DFT results

Within DFT-HSE06, SrAu2Zn2 (space group I4/mmm) is found to have a compression modulus of 63 GPa.